First-principles data

r2SCAN+rVV10 run on (100)-oriented Mg2BiN surface [Imma] finished: electron work function = 4.13 eV
r²SCAN run on (10-1)-oriented ZrTa2C2 surface [C2/c] finished: electron work function = 4.08 eV
r²SCAN run on (113)-oriented Fe4Ni surface [Fmmm] finished: electron work function = 4.45 eV
r2SCAN+rVV10 run on (023)-oriented Sm4AlSe2 surface [Cmcm] finished: electron work function = 3.20 eV
r²SCAN run on V7W2Mo2 [C2/m], (40-3) surface finished: electron work function = 4.73 eV
r²SCAN run on (21-30)-oriented C14 Laves phase ScTc2 surface finished: electron work function = 3.88 eV
r²SCAN run on (111)-oriented LaPd2Al2 surface [P4/nmm] finished: electron work function = 3.66 eV
r²SCAN run on (110)-oriented V8Cr surface [I4/mmm] finished: electron work function = 4.80 eV